Computed values

ZrTiSnS6 [R3], (0001) plane strained biaxially by -1% by HSE12s => calculated smallest valence-to-conduction band gap at the same k-point 1.959 eV
Sr4PbO5 [I4] by vdW-DF3-opt2 => calculated smallest valence-to-conduction band gap at the same k-point 3.069 eV
ScIn3C3 [P6_3/mmc], fixed ScGa3C3 cell by GW (G₀W₀@HSE06) => calculated smallest valence-to-conduction band gap at the same k-point 1.494 eV
PbSnS2 [Amm2] by optB88-vdW (remark: doubtful: the k-points may have missed a band edge, or a crossing of bands) => calculated smallest valence-to-conduction band gap at the same k-point 1.228 eV
Kr [P6_3/mmc] by HSE06+D3 => calculated smallest valence-to-conduction band gap at the same k-point 8.646 eV, optical transition energy (median) 14.33 eV [experimental value: Kr (solid, Fm-3m): band gap 11.6 eV (single crystal)]
Cd3Hg2SSe4 [R3m], ε = +2% along [0001], all other strain components zero by hybrid DFT (HSE06) => calculated smallest valence-to-conduction band gap at the same k-point 0.524 eV
Ge4SF6 [R3] by hybrid DFT (HSE06) => calculated smallest valence-to-conduction band gap at the same k-point 4.136 eV
MgAl2GeO6 [P-3m1] by GW (G₀W₀@HSE06) => calculated smallest valence-to-conduction band gap at the same k-point 3.319 eV
Pb4CdS2Se3 [R-3m] by DFT (r2SCAN) => calculated smallest valence-to-conduction band gap at the same k-point 0.791 eV
Cs2K3AuO2Te [P-4m2] by hybrid DFT (HSE06) => calculated smallest valence-to-conduction band gap at the same k-point 2.494 eV
SnPt2S3Se3 [Cm] by hybrid DFT (HSE06) => calculated smallest valence-to-conduction band gap at the same k-point 1.266 eV
Hf2GeSiO8 [I-4], (001) plane strained biaxially by +1% by SCAN => calculated smallest valence-to-conduction band gap at the same k-point 5.092 eV